| Compound | Symmetry | Case | Functional | Result |
|---|---|---|---|---|
| CdZnS2 | Pmn21 | (110) surface, 3.4 Å film | MACE-MPA-0 (machine-learned potential) | γ_surf 0.23 J/m² |
| YZrB4 | P6/mmm | neutral Zr-on-Y antisite, 24-atom cell | r²SCAN | mean outward NN displacement Δr around the defect -0.030 Å; maximum host-atom displacement 0.031 Å |